Simulation summary

DFT-PBEsol run on HfAg₇Au (space group Imm2) finished: formation enthalpy = 0.00 eV/atom
optPBE-vdW run on NbSn3S8, Ta substituting for Nb in a sheet, 1 in 4 (remark: doubtful: it includes the strain energy of another functional's geometry) finished: substitution energy = -0.18 eV